{"formula": "a free-standing (101) film of 6 cation layers cut from polar orthorhombic (Pca21) ZrO2", "case": "polar axis c, with 1 × (OH⁻ added on the positive face and H⁺ added on the negative face) per 37 Å² cell", "xc": "r2SCAN+rVV10", "remark": "not checked against measurements", "average bond length d_avg in cation layer 1 counted from the face on the positive side of the polarization [Å]": 2.085, "average bond length d_avg in cation layer 2 counted from the face on the positive side of the polarization [Å]": 2.175, "average bond length d_avg in cation layer 3 counted from the face on the positive side of the polarization [Å]": 2.159, "average bond length d_avg in cation layer 4 counted from the face on the positive side of the polarization [Å]": 2.150, "average bond length d_avg in cation layer 5 counted from the face on the positive side of the polarization [Å]": 2.140, "average bond length d_avg in cation layer 6 counted from the face on the positive side of the polarization [Å]": 2.078}
{"formula": "slab model of the tetragonal Hf₀.₅Zr₀.₅O₂ (101) surface (P42/nmc, free-standing, 4 cation layers)", "case": "3.6 x 3.6 x 5.2 Å reference cell for hkl, interleaved Hf and Zr planes, uncovered surfaces", "xc": "r2SCAN+rVV10", "remark": "not checked against measurements", "mean nearest-neighbor cation–anion distance in cation layer 1 from the face with higher E_vac [Å]": 2.159, "mean nearest-neighbor cation–anion distance in cation layer 2 from the face with higher E_vac [Å]": 2.158, "mean nearest-neighbor cation–anion distance in cation layer 3 from the face with higher E_vac [Å]": 2.159, "mean nearest-neighbor cation–anion distance in cation layer 4 from the face with higher E_vac [Å]": 2.159}
{"formula": "a free-standing (011) film of 8 cation layers cut from non-polar orthorhombic (Pbcn) HfO2", "case": "indexed on a 4.9 × 5.7 × 5.2 Å cell, bare", "xc": "r2SCAN+rVV10", "remark": "not checked against measurements", "average bond length d_avg in cation layer 1 from the surface (mean of both sides of the slab) [Å]": 2.010, "average bond length d_avg in cation layer 2 from the surface (mean of both sides of the slab) [Å]": 2.058, "average bond length d_avg in cation layer 3 from the surface (mean of both sides of the slab) [Å]": 2.088, "average bond length d_avg in cation layer 4 from the surface (mean of both sides of the slab) [Å]": 2.076}